DFT results

When NaLaFeWO6 in P2_1 is calculated with r2SCAN+U, the lanthanum 5d occupation number per atom is 1.1, the occupied La 5d band center relative to the valence band maximum is -4.44 eV, the lanthanum 4f occupation number per atom is 0.2, the occupied La 4f band center relative to the valence band maximum is -3.37 eV, the iron 3d occupation number per atom is 6.1 and the occupied Fe 3d band center relative to the valence band maximum is -3.51 eV.